Computed values

r²SCAN+U+rVV10 run on orthorhombic Rb2MnZr3O2F12 (space group Imm2), (001) surface, alt. termination finished: surface energy σ = 0.64 J m-2
r2SCAN run on monoclinic Li5SiSb4 (space group C2/m), (20-1) surface finished: surface energy σ = 0.37 J m-2
r2SCAN run on hexagonal titanium beryllium boride Ti3BeB5 (space group P-62m), (11-21) surface finished: surface energy σ = 3.18 J m-2
r2SCAN run on VCrB2 (space group Amm2), (111) surface, no spin finished: surface energy σ = 3.12 J m-2
r2SCAN run on cubic intermetallic Fe2CoRu (space group Fm-3m), (211) surface finished: surface energy σ = 2.75 J m-2
r²SCAN+rVV10 run on tetragonal CsIn3Sb2Te2 (space group I-4m2), (001) surface (remark: may be polar) finished: surface energy σ = 0.64 J m-2
r2SCAN run on orthorhombic MgSiN2 (space group Pmc21), (130) surface finished: surface energy σ = 1.82 J m-2
r2SCAN run on cubic intermetallic Nb6IrAl (space group Pm-3), (100) surface finished: surface energy σ = 2.49 J m-2
r²SCAN+rVV10 run on monoclinic NaLiCa4Sb2O2 (space group P2/m), (011) surface finished: surface energy σ = 0.87 J m-2
r²SCAN+rVV10 run on monoclinic KNaSb2Se4 (space group P2/c), (010) surface finished: surface energy σ = 0.27 J m-2
r2SCAN run on cubic nickel iron oxide Ni2FeO4 (space group Fd-3m), (311) surface finished: surface energy σ = 1.46 J m-2
r2SCAN run on rhombohedral intermetallic Cs6MgTl6Sn6 (space group R-3), (11-20) surface finished: surface energy σ = 0.16 J m-2